Within r2SCAN, BaLa<sub>3</sub> [P4/mmm, tetragonal] is found to have an unscreened Drude plasma frequency ħω_p of 2.43 eV, a lowest principal unscreened plasma frequency of 1.91 eV, a lowest plasmon excitation energy of 8.24 eV, a −ε<sub>1</sub>/ε<sub>2</sub> at 633 nm of 0.54, a total solar absorptance of an opaque surface of 35 % and a daylight transmittance of a 10 nm film of 26 %.
RuBiAs [P2<sub>1</sub>/c, monoclinic] was studied in r2SCAN, where its unscreened Drude plasma frequency ħω_p equals 2.55 eV, its lowest principal unscreened plasma frequency equals 2.06 eV, its lowest plasmon excitation energy equals 18.70 eV, its total solar absorptance of an opaque surface equals 48 %, its daylight transmittance of a 10 nm film equals 23 % and its width of the hyperbolic frequency range equals 0.00 eV.
Ni<sub>4</sub>Pt<sub>5</sub> [I4/mmm, tetragonal] was studied in r2SCAN, where its unscreened Drude plasma frequency ħω_p equals 5.91 eV, its lowest principal unscreened plasma frequency equals 5.70 eV, its −ε<sub>1</sub>/ε<sub>2</sub> at 633 nm equals 0.70, its total solar absorptance of an opaque surface equals 26 %, its daylight transmittance of a 10 nm film equals 18 % and its width of the hyperbolic frequency range equals 0.00 eV.
Sr<sub>3</sub>Ag<sub>2</sub>Sn<sub>4</sub> [C2/m, monoclinic] was studied in r2SCAN, where its unscreened Drude plasma frequency ħω_p equals 2.85 eV, its lowest principal unscreened plasma frequency equals 2.07 eV, its lowest plasmon excitation energy equals 11.26 eV, its total solar absorptance of an opaque surface equals 55 %, its daylight transmittance of a 10 nm film equals 28 % and its width of the hyperbolic frequency range equals 0.00 eV.